Calculated properties

1. YO (R-3m): r2SCAN+rVV10 volume 17.9 Å³/atom
2. MgTiV(PO4)3 (R3c): r2SCAN+U volume 12.0 Å³/atom
3. Ga2Ge2O7 (P21/c): DFT-r2SCAN volume 11.9 Å³/atom
4. V4AlSiC2 (P-6m2): DFT-r2SCAN volume 11.5 Å³/atom
5. Cu5ZnP (P4/mmm): DFT-r2SCAN volume 12.6 Å³/atom
6. V2CAs (P63/mmc): DFT-r2SCAN volume 11.8 Å³/atom
7. Li4Ba3Bi4 (Immm): r2SCAN+rVV10 volume 30.1 Å³/atom
8. AgCuInGaTe4 (I-4): r2SCANh volume 30.4 Å³/atom
9. Ni15PtGe4 (P4/mmm): DFT-r2SCAN volume 11.2 Å³/atom
10. Cd2SnGeAs4 (I-4): DFT-r2SCAN volume 26.8 Å³/atom
11. HfTaB2 (Amm2): DFT-r2SCAN volume 12.0 Å³/atom
12. CuAl5Te8 (P-42m): r2SCAN+rVV10 volume 30.1 Å³/atom
13. CuGeSiP3 (Cm): DFT-HSE06 volume 18.6 Å³/atom
14. Y3ThMn4Si4 (P4mm): DFT-r2SCAN volume 19.7 Å³/atom
15. Sc3TeI7 (P3m1): r2SCAN+rVV10 volume 36.2 Å³/atom
16. Li2ZnSiTe4 (I-42m): DFT-r2SCAN volume 28.9 Å³/atom